compound & symmetry & case & theory & remark & result \\
\hline
HfZrTi2Se8 & P2/m & P dopant on a Se site (site 3 of 4), 1 out of 16 & PBE+D3(BJ) & - & density of states within about 0.4 eV of the Fermi energy 0.292 states/eV per atom \\
CrFeO3 & R-3 & - & r2SCAN & - & cell parameter a 5.008 Å; unit-cell edge length c 13.59 Å \\
PtPdSi & P-62m & - & PBEsol & - & density of states within about 0.2 eV of the Fermi energy 0.180 states/eV per atom; Hill shear modulus 59.78 GPa; aggregate Young's modulus Y (VRH) 164.7 GPa; second-order elastic constant C11 300.4 GPa; second-order elastic constant C12 211.0 GPa; second-order elastic constant C13 195.2 GPa \\
NaLiO8Cl2 & Amm2 & - & PBE & - & one-third of the trace of the high-frequency dielectric tensor 2.217; long-wavelength refractive index n∞ averaged over polarisation directions 1.489 \\
WVO4 & Cmmm & (100) surface, 13.3 Å film & MACE-MPA-0 (machine-learned potential) & - & γ_surf 1.2 J m-2 \\
Ge3Si3C2 & P3m1 & - & PBE & - & density of states within about 0.4 eV of the Fermi energy 0.264 states/eV per atom \\
Janus PtSSe & - & - & PET-OMAD-S (machine-learned potential) & doubtful: it includes the strain energy of another functional's geometry & ΔEf -0.4 eV atom⁻¹ \\
In2SbBi & P21/m & (010) surface, 9.7 Å film & SCAN & doubtful & density of states within about 0.2 eV of the Fermi energy 0.320 states/eV per atom \\
Ga2AsCl & Pmn2_1 & - & r2SCAN+D3(BJ) & doubtful: it includes the strain energy of another functional's geometry & ΔEf -0.5 eV atom⁻¹ \\
Ti4Cu2O & F-43m & Li dopant on a Cu site (6-fold site), 1 out of 8 & MACE-MPA-0 (machine-learned potential) & - & substitutional energy 0.8 eV \\
epsilon-FeSi-type nickel monosilicide & - & (001) facet, 6.7 Å thick & r2SCAN & - & density of states within about 0.2 eV of the Fermi energy 0.352 states/eV per atom \\
SnSiO4 & Cmmm & - & PBEsol+D3 & - & calculated energy band gap 1.8 eV \\